First-principles data

| Crystal | Space group | Case | Functional | Calculated Eg [eV] |
|---|---|---|---|---|
| RaSr2F6 | I4/mmm | (100) surface, 4.2 Å film | HSE12 | 7.8 |